Relaxed structures from a DFT study of an O vacancy holding one H in amorphous In-Si-Zn oxide (In:Si:Zn = 3:1:2)

They can include metastable forms and reference structures, such as a clean host or a free molecule. Learned potentials proposed many of the starting structures, and made any amorphous part.

A periodic cell (HIn30O84Si10Zn20, charge +1), relaxed in r2SCAN:
145
Lattice="12.1842 0 0 0 12.1842 0 0 0 12.1842" pbc="T T T"
In 11.423 10.396 0.052
O 4.532 10.479 0.161
Si 9.586 2.45 0.274
O 9.394 4.092 0.319
O 1.507 7.548 0.487
Si 3.018 10.892 0.601
O 3.039 0.336 0.722
In 1.938 3.847 0.727
In 7.873 5.566 0.783
O 3.796 2.857 0.904
O 0.173 0.009 0.996
Zn 4.818 4.587 0.986
O 5.899 6.5 0.955
In 11.573 7.232 1.004
O 9.151 7.344 0.995
O 0.214 4.984 1.079
O 3.084 5.527 1.421
O 3.869 8.038 1.547
In 6.137 11.206 1.489
Si 2.556 7.067 1.64
O 6.189 1.358 1.747
O 9.108 1.884 1.724
O 6.367 9.001 1.746
O 11.576 9.242 1.819
Si 5.411 7.716 1.942
In 8.556 9.151 1.864
O 2.451 10.35 2.063
Zn 11.947 1.559 2.338
In 3.3 1.311 2.544
O 1.585 2.653 2.55
O 5.739 3.85 2.6
O 8.008 11.064 2.568
Zn 9.264 0.269 2.837
In 0.549 10.794 2.788
Zn 11.95 4.737 2.95
O 7.984 5.24 2.916
Si 6.03 2.328 3.024
O 11.171 6.547 2.961
Zn 9.063 3.449 3.072
O 1.897 7.247 3.132
O 4.782 11.584 3.071
O 11.004 3.069 3.161
O 11.152 12.042 3.288
O 5.295 7.172 3.525
O 8.425 8.284 3.753
Zn 3.427 10.469 3.785
O 4.807 1.882 3.987
O 7.389 2.365 3.968
In 5.9 5.249 4.032
In 9.333 6.462 4.049
O 2.178 0.182 4.091
Zn 2.157 3.848 4.06
In 0.001 7.795 4.318
O 3.621 5.047 4.623
O 9.443 1.093 4.8
O 0.526 4.605 4.837
In 3.344 7.183 4.849
O 0.24 9.921 4.784
Zn 5.246 0.094 4.857
O 9.382 4.42 4.89
Zn 11.469 3.068 5.086
O 3.198 9.275 5.187
In 7.731 9.555 5.192
H 6.025 9.809 5.152
Si 7.986 1.533 5.29
O 0.153 1.374 5.396
In 10.97 11.727 5.36
Si 1.78 1.053 5.456
O 2.6 2.475 5.485
O 10.528 7.308 5.521
O 7.045 0.326 5.715
O 1.417 7.344 5.83
O 9.363 10.46 5.993
O 5.891 4.798 6.054
Si 9.026 4.052 6.402
O 8.092 2.683 6.486
In 3.921 3.879 6.473
Zn 1.019 5.575 6.494
O 4.619 11.597 6.478
In 1.288 9.302 6.637
O 1.829 0.216 6.831
O 4.551 7.469 6.821
O 10.464 3.463 6.986
O 7.775 8.207 6.991
In 4.449 9.619 6.982
In 6.514 6.526 7.091
O 8.445 5.317 7.202
Zn 9.967 8.066 7.184
O 11.047 11.975 7.462
O 2.658 5.164 7.568
Zn 9.13 11.436 7.637
Zn 6.208 11.939 7.631
Zn 0.271 1.082 7.845
O 11.803 5.53 7.827
O 11.736 8.916 7.792
O 5.77 1.623 7.979
O 2.651 9.839 8.069
O 3.562 2.791 8.343
Si 11.373 4.034 8.268
O 0.396 2.954 8.37
Zn 7.626 2.122 8.547
Zn 2.569 11.692 8.53
O 5.827 10.212 8.567
Zn 7.535 9.225 8.692
O 7.995 0.284 8.753
In 3.663 6.712 8.83
Si 4.57 1.707 9.023
O 5.826 6.26 9.024
O 9.719 7.262 9.041
In 11.484 10.555 9.125
O 1.759 7.472 9.201
O 9.261 10.128 9.197
O 7.423 3.774 9.339
In 8.716 5.392 9.34
In 2.109 3.959 9.425
In 11.924 7.059 9.433
O 0.838 12.15 9.425
O 10.358 4.073 9.541
O 3.826 0.411 9.627
In 5.697 4.45 10.215
O 3.725 5.05 10.314
O 0.674 5.114 10.317
O 4.227 8.218 10.403
O 5.132 2.322 10.473
O 7.123 8.929 10.607
O 12.012 9.096 10.648
Zn 5.346 10.025 10.555
In 8.631 11.597 10.726
Zn 5.996 7.361 10.824
O 10.78 11.841 10.802
In 2.127 8.608 10.859
O 7.76 6.286 10.972
In 9.105 8.073 11.032
In 0.325 0.917 11.231
O 1.754 2.526 11.155
O 8.685 1.708 11.329
O 10.866 6.657 11.321
Zn 3.492 1.609 11.52
In 11.294 4.537 11.493
O 1.959 10.482 11.645
O 6.79 11.915 11.721
In 6.676 1.869 11.945
O 11.196 2.386 12.118
O 6.452 4.002 12.157
O 9.316 9.935 12.16

A periodic cell (HIn30O84Si10Zn20, charge +1), relaxed in HSE06:
145
Lattice="12.1842 0 0 0 12.1842 0 0 0 12.1842" pbc="T T T"
In 11.372 10.394 0.023
O 4.54 10.491 0.176
Si 9.589 2.457 0.27
O 9.4 4.097 0.326
O 1.502 7.524 0.504
Si 3.023 10.889 0.618
O 3.026 0.329 0.739
In 1.937 3.805 0.759
In 7.867 5.554 0.781
O 3.791 2.836 0.915
O 5.897 6.521 0.908
Zn 4.809 4.568 0.983
In 11.574 7.236 1.008
O 9.131 7.335 0.993
O 0.136 12.165 0.976
O 0.229 4.953 1.065
O 3.077 5.505 1.426
O 3.86 8.018 1.543
In 6.142 11.212 1.481
O 6.217 1.381 1.74
O 9.151 1.888 1.723
Si 2.555 7.041 1.651
O 6.352 8.999 1.743
In 8.526 9.139 1.839
O 11.557 9.24 1.773
Si 5.406 7.709 1.927
O 2.438 10.36 2.078
Zn 11.965 1.548 2.401
O 8.024 11.063 2.498
In 3.318 1.294 2.552
O 1.601 2.633 2.573
O 5.739 3.867 2.607
In 0.516 10.746 2.746
Zn 9.268 0.263 2.825
Zn 11.958 4.739 2.944
O 7.989 5.244 2.904
Si 6.04 2.343 3.014
O 11.184 6.554 2.952
Zn 9.079 3.451 3.08
O 1.901 7.227 3.138
O 4.791 11.589 3.054
O 11.017 3.079 3.189
O 11.174 12.031 3.294
O 5.303 7.151 3.499
O 8.443 8.289 3.734
Zn 3.41 10.511 3.811
O 4.822 1.886 3.967
O 7.396 2.389 3.962
In 5.894 5.249 4.042
In 9.335 6.471 4.016
O 2.244 0.203 4.137
Zn 2.177 3.852 4.077
In 0.004 7.771 4.333
O 3.632 5.073 4.644
Zn 5.288 0.097 4.835
O 9.444 1.101 4.776
O 0.549 4.625 4.831
In 3.346 7.192 4.848
O 0.254 9.893 4.756
O 9.372 4.459 4.894
Zn 11.501 3.09 5.111
H 6.074 9.805 5.132
O 3.215 9.26 5.179
In 7.765 9.512 5.21
Si 7.999 1.557 5.278
O 0.187 1.382 5.377
In 10.975 11.744 5.351
Si 1.814 1.082 5.477
O 2.628 2.508 5.507
O 10.513 7.314 5.497
O 7.054 0.367 5.715
O 1.422 7.347 5.828
O 9.356 10.505 5.957
O 5.883 4.826 6.059
Si 9.043 4.078 6.404
O 4.649 11.556 6.433
O 8.121 2.7 6.477
In 3.922 3.919 6.493
Zn 1.028 5.581 6.508
In 1.273 9.291 6.624
O 4.549 7.474 6.846
O 1.857 0.289 6.87
O 10.484 3.501 6.984
O 7.775 8.184 6.999
In 4.435 9.613 6.982
In 6.497 6.529 7.121
O 8.439 5.319 7.218
Zn 9.987 8.002 7.202
O 11.068 11.97 7.44
O 2.661 5.18 7.589
Zn 9.142 11.453 7.622
Zn 6.193 11.927 7.624
O 11.787 5.564 7.815
O 11.738 8.921 7.788
Zn 0.271 1.095 7.855
O 5.746 1.598 7.991
O 2.629 9.851 8.03
Si 11.387 4.069 8.285
O 3.593 2.838 8.364
O 0.398 2.976 8.361
Zn 7.604 2.124 8.513
O 5.811 10.199 8.565
Zn 2.53 11.683 8.56
O 7.992 0.287 8.739
Zn 7.526 9.222 8.695
In 3.656 6.715 8.858
Si 4.559 1.715 9.036
O 5.805 6.247 9.043
O 9.727 7.244 9.068
In 11.464 10.55 9.119
O 1.758 7.469 9.25
O 9.249 10.141 9.171
O 7.394 3.771 9.326
In 8.706 5.369 9.344
In 2.109 3.959 9.441
In 11.925 7.061 9.448
O 0.798 12.149 9.444
O 10.346 4.08 9.536
O 3.778 0.445 9.634
In 5.678 4.43 10.208
O 0.611 5.084 10.24
O 3.715 5.044 10.326
O 4.212 8.205 10.425
O 5.132 2.308 10.486
O 7.114 8.891 10.6
O 12.011 9.114 10.641
Zn 5.331 9.977 10.555
In 8.613 11.596 10.701
O 10.744 11.84 10.789
Zn 5.988 7.332 10.87
In 2.123 8.592 10.9
O 7.78 6.261 10.973
In 9.091 8.04 11.041
In 0.292 0.915 11.239
O 1.735 2.528 11.171
O 8.675 1.727 11.337
O 10.887 6.662 11.341
Zn 3.47 1.593 11.521
In 11.292 4.54 11.494
O 1.991 10.463 11.651
O 6.806 11.927 11.724
In 6.681 1.872 11.94
O 11.187 2.398 12.082
O 6.438 4.005 12.146
O 9.294 9.903 12.129
